Formula  Space group  Theory  Result
As₂BiO₈Y  I-4m2, no. 119  a calculation of effective masses (r2SCAN on HSE06's structure, without spin-orbit coupling)  smallest principal effective mass of holes 0.52 m0; mh* along the heaviest direction 9.61 m0; vertical energy spacing from the valence band edge to the next band below 1.24 eV; smallest splitting between the lowest and next conduction bands near the conduction band minimum 1.57 eV; smallest energy separation to the next band among states near the valence band maximum 1.10 eV
As₂Mg₅Sb₂Sr  P-3m1, no. 164  DFT-r2SCAN  smallest principal effective mass of holes 0.83 m0; mh* along the heaviest direction 3.84 m0; density of states effective mass of holes mdh 2.31 m0; vertical energy spacing from the valence band edge to the next band below 0.00 eV; smallest energy separation to the next band among states near the valence band maximum 0.00 eV; absolute VBM offset between spin channels 0.00 eV
S₂Se₂SnSr₃  Fmm2, no. 42  a calculation of effective masses (r2SCAN on HSE06's structure, without spin-orbit coupling)  smallest principal effective mass of holes 0.14 m0; mh* along the heaviest direction 9.01 m0; vertical energy spacing from the valence band edge to the next band below 1.98 eV; smallest splitting between the lowest and next conduction bands near the conduction band minimum 0.03 eV; smallest energy separation to the next band among states near the valence band maximum 1.86 eV; energy separation between the CBM and the opposite-spin conduction band edge 0.00 eV
LaNaO₂  I4₁/amd, no. 141  a calculation of effective masses (r2SCAN on HSE06's structure, without spin-orbit coupling)  smallest principal effective mass of holes 0.83 m0; mh* along the heaviest direction 30.68 m0; vertical energy spacing from the valence band edge to the next band below 0.00 eV; smallest splitting between the lowest and next conduction bands near the conduction band minimum 0.98 eV; smallest energy separation to the next band among states near the valence band maximum 0.00 eV; energy separation between the CBM and the opposite-spin conduction band edge 0.00 eV
O₈SiZn₆  Cm, no. 8  a calculation of effective masses (r2SCAN on HSE06's structure, without spin-orbit coupling)  smallest principal effective mass of holes 0.74 m0; mh* along the heaviest direction 18.45 m0; vertical energy spacing from the valence band edge to the next band below 0.51 eV; smallest splitting between the lowest and next conduction bands near the conduction band minimum 3.75 eV; smallest energy separation to the next band among states near the valence band maximum 0.42 eV
double perovskite Ba₂CdO₆Te  -  a calculation of effective masses (r2SCAN on HSE06's structure, without spin-orbit coupling)  smallest principal effective mass of holes 2.52 m0; mh* along the heaviest direction 2.52 m0; vertical energy spacing from the valence band edge to the next band below 0.00 eV; smallest splitting between the lowest and next conduction bands near the conduction band minimum 3.46 eV; smallest energy separation to the next band among states near the valence band maximum 0.00 eV
SrSnO3  Imma  a calculation of effective masses (r2SCAN on HSE06's structure, without spin-orbit coupling)  smallest principal effective mass of holes 1.39 m0; mh* along the heaviest direction 2.90 m0; vertical energy spacing from the valence band edge to the next band below 0.54 eV; smallest splitting between the lowest and next conduction bands near the conduction band minimum 3.74 eV; smallest energy separation to the next band among states near the valence band maximum 0.15 eV
N₂Ra₂Zn  I4/mmm, no. 139  r2SCAN+rVV10  smallest principal effective mass of holes 0.63 m0; mh* along the heaviest direction 1.71 m0; density of states effective mass of holes mdh 1.98 m0; vertical energy spacing from the valence band edge to the next band below 0.38 eV; smallest energy separation to the next band among states near the valence band maximum 0.07 eV; absolute VBM offset between spin channels 0.00 eV
Sr2AlSbO6  Fm-3m  a calculation of effective masses (r2SCAN on HSE06's structure, without spin-orbit coupling)  smallest principal effective mass of holes 1.71 m0; mh* along the heaviest direction 1.71 m0; vertical energy spacing from the valence band edge to the next band below 0.00 eV; minimum vertical separation between the two lowest conduction bands near the CBM (r2SCAN) 2.79 eV; smallest energy separation to the next band among states near the valence band maximum 0.00 eV
Mo₂Te₆W  P-6m2, no. 187  a calculation of effective masses (r2SCAN on HSE06+D3's structure, without spin-orbit coupling)  smallest principal effective mass of holes 1.16 m0; vertical energy spacing from the valence band edge to the next band below 0.17 eV; smallest splitting between the lowest and next conduction bands near the conduction band minimum 0.21 eV; smallest energy separation to the next band among states near the valence band maximum 0.05 eV
O₆TeZn₃  R3, no. 146  a calculation of effective masses (r2SCAN on HSE06's structure, without spin-orbit coupling)  smallest principal effective mass of holes 2.91 m0; mh* along the heaviest direction 7.17 m0; vertical energy spacing from the valence band edge to the next band below 0.10 eV; smallest splitting between the lowest and next conduction bands near the conduction band minimum 4.28 eV; smallest energy separation to the next band among states near the valence band maximum 0.00 eV
CdSSeZn  Pmm2, no. 25  a calculation of effective masses (r2SCAN on HSE06's structure, without spin-orbit coupling)  smallest principal effective mass of holes 0.23 m0; mh* along the heaviest direction 4.16 m0; vertical energy spacing from the valence band edge to the next band below 0.14 eV; smallest splitting between the lowest and next conduction bands near the conduction band minimum 2.08 eV; smallest energy separation to the next band among states near the valence band maximum 0.06 eV; direction-averaged effective mass of electrons or holes, whichever is heavier (r2SCAN) 0.53 m0
As₃BrZn₂  Cc, no. 9  a calculation of effective masses (r2SCAN on HSE06's structure, without spin-orbit coupling)  smallest principal effective mass of holes 0.49 m0; mh* along the heaviest direction 1.72 m0; vertical energy spacing from the valence band edge to the next band below 0.46 eV; smallest splitting between the lowest and next conduction bands near the conduction band minimum 0.00 eV; smallest energy separation to the next band among states near the valence band maximum 0.29 eV; direction-averaged effective mass of electrons or holes, whichever is heavier (r2SCAN) 0.87 m0
ZnInGaO4  P2/m  a calculation of effective masses (r2SCAN on HSE06's structure, without spin-orbit coupling)  smallest principal effective mass of holes 1.08 m0; mh* along the heaviest direction 6.93 m0; vertical energy spacing from the valence band edge to the next band below 0.71 eV; smallest splitting between the lowest and next conduction bands near the conduction band minimum 2.96 eV; smallest energy separation to the next band among states near the valence band maximum 0.39 eV
spinel-type Al₂HgSe₄  -  a calculation of effective masses (r2SCAN on HSE06's structure, without spin-orbit coupling)  smallest principal effective mass of holes 0.56 m0; mh* along the heaviest direction 0.56 m0; vertical energy spacing from the valence band edge to the next band below 0.44 eV; smallest splitting between the lowest and next conduction bands near the conduction band minimum 0.36 eV; smallest energy separation to the next band among states near the valence band maximum 0.00 eV; direction-averaged effective mass of electrons or holes, whichever is heavier (r2SCAN) 0.56 m0
CdTeO4  P2/c  a calculation of effective masses (r2SCAN on HSE06's structure, without spin-orbit coupling)  smallest principal effective mass of holes 1.81 m0; mh* along the heaviest direction 2.96 m0; vertical energy spacing from the valence band edge to the next band below 0.49 eV; smallest splitting between the lowest and next conduction bands near the conduction band minimum 3.35 eV; smallest energy separation to the next band among states near the valence band maximum 0.29 eV